Calculations on the point defect $\mathrm{Be_{Zr}}$ in O$_2$Zr (No. 137) with DFT-HSE06 yield a zero-phonon line for electron capture in charge state +3 of 4.27 eV, a Franck-Condon shift d$_{FC}$ for capture of an electron by a center of charge +3 of 1.72 eV, an average phonon energy ⟨ħω⟩ for electron trapping at a defect of charge +3 of 88 meV, a Huang–Rhys factor (lower bound) for electron capture in the +3 charge state of 19.5, a classical nonradiative multiphonon (NMP) barrier for electron capture in charge state +3 of 0.94 eV and a luminescence peak if a centre of charge +3 captures an electron radiatively of 2.55 eV.
With DD-RSH-CAM, we obtain for the point defect $\mathrm{Pd_{Al}}$ in Al$_8$As$_7$Sb (No. 216) (site 16e of an ordered alloy, neighbours 3×As and 1×Sb, ⟨d⟩ = 2.49 Å) (remark: a lower state may be missing) a ZPL energy for hole capture by the -1 charge state of 0.96 eV, a relaxation energy for hole capture in charge state -1 of 0.21 eV, an average vibrational quantum for hole capture by a center of charge -1 of 27 meV, a lower bound on the HR factor for hole capture at charge -1 of 7.8, a classical nonradiative hole-trapping barrier (defect charge -1 before capture) of 0.69 eV and an emission maximum assuming radiative hole capture by a center of charge -1 of 0.76 eV.
Calculations on the point defect $\mathrm{Ni_{i}}$ in Al$_4$AsSb$_3$ (No. 215) (chemically ordered alloy) with r²SCAN+rVV10 with HSE06 band edges (remark: a lower state may be missing; a charge may not be stable) yield a zero-phonon line for electron capture in charge state +1 of 1.14 eV, a Franck-Condon shift d$_{FC}$ for capture of an electron by a center of charge +1 of 0.67 eV and an emission FWHM at 300 K for electron capture in charge state +1 of 0.44 eV.
With r²SCAN with HSE06 band edges, we obtain for the point defect $\mathrm{Ru_{Zr}}$ in orthorhombic perovskite O$_3$PbZr (No. 55) a zero-phonon line for electron capture in charge state +1 of 2.12 eV, a Franck-Condon shift d$_{FC}$ for capture of an electron by a center of charge +1 of 0.74 eV, an average phonon energy ⟨ħω⟩ for electron trapping at a defect of charge +1 of 71 meV, a Huang–Rhys factor (lower bound) for electron capture in the +1 charge state of 10.5, a classical nonradiative multiphonon (NMP) barrier for electron capture in charge state +1 of 0.65 eV and an emission FWHM at 300 K for electron capture in charge state +1 of 0.57 eV.
With r²SCAN with HSE06 band edges, we obtain for H on As's site in Ga7AlAs8 (F-43m) (an ordered alloy, on the 16e site with 4 Ga neighbours at a mean 2.46 Å) a zero-phonon line for electron capture in charge state +2 of 0.77 eV, a Franck-Condon shift d$_{FC}$ for capture of an electron by a center of charge +2 of 0.30 eV and a classical nonradiative multiphonon (NMP) barrier for electron capture in charge state +2 of 0.18 eV.
With r²SCAN+rVV10 with HSE06 band edges, we obtain for the point defect $\mathrm{Cr_{Ga}}$ in AlGaSb$_2$ (No. 115) (chemically ordered alloy) (remark: this method missed its lab check on levels) a ZPL energy for hole capture by the -1 charge state of 0.59 eV.
With DFT-HSE06, we obtain for the point defect $\mathrm{Na_{Al}}$ in Al$_7$BN$_8$ (No. 8) (ordered-alloy cell, site 4b, N coordination number 4, mean interatomic distance to these N atoms 1.90 Å) (remark: a lower state may be missing) a zero-phonon line for electron capture in charge state -1 of 3.23 eV, a Franck-Condon shift d$_{FC}$ for capture of an electron by a center of charge -1 of 0.81 eV, an average phonon energy ⟨ħω⟩ for electron trapping at a defect of charge -1 of 81 meV, a Huang–Rhys factor (lower bound) for electron capture in the -1 charge state of 10.0, a classical nonradiative multiphonon (NMP) barrier for electron capture in charge state -1 of 1.80 eV and a luminescence peak if a centre of charge -1 captures an electron radiatively of 2.42 eV.
Calculations on the point defect $\mathrm{Au_{i}}$ in HfO$_4$Zr (No. 4) (chemically ordered alloy) with r²SCAN with HSE06 band edges (remark: a lower state may be missing; the carriers may be the host's own) yield a ZPL energy for hole capture by the -1 charge state of 2.97 eV, a relaxation energy for hole capture in charge state -1 of 1.02 eV, an average vibrational quantum for hole capture by a center of charge -1 of 52 meV, a lower bound on the HR factor for hole capture at charge -1 of 19.8, a classical nonradiative hole-trapping barrier (defect charge -1 before capture) of 0.92 eV and a photoluminescence linewidth at 300 K for recombination of a valence-band hole with the defect in charge state -1 of 0.62 eV.
Calculations on the point defect $\mathrm{Pd_{i}}$ in MgSe$_4$Zn$_3$ (No. 215) (chemically ordered alloy) with DFT-HSE06 (remark: a lower state may be missing; this method missed its lab check on levels) yield a zero-phonon line for electron capture in charge state +1 of 1.84 eV, a Franck-Condon shift d$_{FC}$ for capture of an electron by a center of charge +1 of 0.71 eV, a luminescence peak if a centre of charge +1 captures an electron radiatively of 1.13 eV and an emission FWHM at 300 K for electron capture in charge state +1 of 0.46 eV.
Calculations on the point defect $\mathrm{Ru_{i}}$ in CdMg$_3$Te$_4$ (No. 215) (chemically ordered alloy) with DFT-HSE06 (remark: a lower state may be missing; this method missed its lab check on levels) yield a ZPL energy for hole capture by the 0 charge state of 1.59 eV, a relaxation energy for hole capture in charge state 0 of 0.49 eV, an emission maximum assuming radiative hole capture by a center of charge 0 of 1.10 eV and a photoluminescence linewidth at 300 K for recombination of a valence-band hole with the defect in charge state 0 of 0.38 eV.
Calculations on the point defect $\mathrm{Cr_{Ga}}$ in AlGa$_3$P$_4$ (No. 215) (chemically ordered alloy) with DFT-HSE06 (remark: this method missed its lab check on levels) yield a zero-phonon line for electron capture in charge state 0 of 1.32 eV, a Franck-Condon shift d$_{FC}$ for capture of an electron by a center of charge 0 of 0.20 eV, an average phonon energy ⟨ħω⟩ for electron trapping at a defect of charge 0 of 36 meV, a Huang–Rhys factor (lower bound) for electron capture in the 0 charge state of 5.5, a classical nonradiative multiphonon (NMP) barrier for electron capture in charge state 0 of 1.56 eV and a luminescence peak if a centre of charge 0 captures an electron radiatively of 1.12 eV.
Calculations on the point defect $\mathrm{Pd_{Al}}$ in Al$_3$As$_4$In (No. 215) (chemically ordered alloy) with r²SCAN with HSE06 band edges (remark: may be too deep) yield a zero-phonon line for electron capture in charge state 0 of 1.23 eV, a Franck-Condon shift d$_{FC}$ for capture of an electron by a center of charge 0 of 0.18 eV, an average phonon energy ⟨ħω⟩ for electron trapping at a defect of charge 0 of 25 meV, a Huang–Rhys factor (lower bound) for electron capture in the 0 charge state of 7.1, a classical nonradiative multiphonon (NMP) barrier for electron capture in charge state 0 of 1.54 eV and an emission FWHM at 300 K for electron capture in charge state 0 of 0.24 eV.
Calculations on the point defect $\mathrm{Bi_{Mg}}$ in MgSe$_2$Zn (No. 115) (chemically ordered alloy) with r²SCAN+rVV10 with HSE06 band edges + a polaron self-interaction correction yield a ZPL energy for hole capture by the 0 charge state of 2.07 eV, a relaxation energy for hole capture in charge state 0 of 0.76 eV, an average vibrational quantum for hole capture by a center of charge 0 of 15 meV, a lower bound on the HR factor for hole capture at charge 0 of 51.2, a classical nonradiative hole-trapping barrier (defect charge 0 before capture) of 0.56 eV and a photoluminescence linewidth at 300 K for recombination of a valence-band hole with the defect in charge state 0 of 0.47 eV.
With r²SCAN+rVV10 with HSE06 band edges, we obtain for Sc on Sb's site in stibnite Sb2S3 (Pnma) (on the 4c site with 5 S neighbours at a mean 2.70 Å) a ZPL energy for hole capture by the -2 charge state of 1.36 eV, a relaxation energy for hole capture in charge state -2 of 0.65 eV, an average vibrational quantum for hole capture by a center of charge -2 of 13 meV, a lower bound on the HR factor for hole capture at charge -2 of 48.5, a classical nonradiative hole-trapping barrier (defect charge -2 before capture) of 0.19 eV and a photoluminescence linewidth at 300 K for recombination of a valence-band hole with the defect in charge state -2 of 0.44 eV.
Calculations on the point defect $\mathrm{Ar_{i}}$ in α-AlF$_3$ (No. 167) with DD-RSH-CAM (remark: a lower state may be missing; the carriers may be the host's own; a charge may not be stable; this method missed its lab check on levels) yield a zero-phonon line for electron capture in charge state +1 of 11.77 eV, a Franck-Condon shift d$_{FC}$ for capture of an electron by a center of charge +1 of 2.82 eV, an average phonon energy ⟨ħω⟩ for electron trapping at a defect of charge +1 of 69 meV, a Huang–Rhys factor (lower bound) for electron capture in the +1 charge state of 41.0, a classical nonradiative multiphonon (NMP) barrier for electron capture in charge state +1 of 7.10 eV and a luminescence peak if a centre of charge +1 captures an electron radiatively of 8.95 eV.
Calculations on the point defect $\mathrm{Er_{Hf}}$ in zircon-type HfO$_4$Si with DD-RSH-CAM (remark: a lower state may be missing; a charge may not be stable; this method missed its lab check on levels) yield a zero-phonon line for electron capture in charge state 0 of 7.41 eV, a Franck-Condon shift d$_{FC}$ for capture of an electron by a center of charge 0 of 1.46 eV, an average phonon energy ⟨ħω⟩ for electron trapping at a defect of charge 0 of 77 meV, a Huang–Rhys factor (lower bound) for electron capture in the 0 charge state of 19.0, a classical nonradiative multiphonon (NMP) barrier for electron capture in charge state 0 of 6.06 eV and a luminescence peak if a centre of charge 0 captures an electron radiatively of 5.95 eV.